Simulation summary

Task: estimate the r²SCAN on HSE06 geometries result for a La monovacancy (V_La) in A-lanthanum oxide (charge -2, spin 1/2, about Cs symmetry, nucleus: La with 8 O at 2.34 to 2.88 Å, 2.75 Å from the atom with the most spin) (remark: this charge is never the stable one; the state is in doubt; the isotropic part lacks core polarization).
Answer: isotropic HFCC for lanthanum-139 -21.2 MHz and b(¹³⁹La) (A∥ = a_iso + 2b) -1.43 MHz